DFT results

bismuth at the Σ19 (116)[11̄0] symmetric tilt boundary of body-centered cubic Mo, solute coverage of one atom per 0.61 nm²; RPBE (remark: the same calculation in r2SCAN missed its lab check); lowest segregation energy, referenced to a substitutional site in bulk Mo (negative values favour segregation): -2.02 eV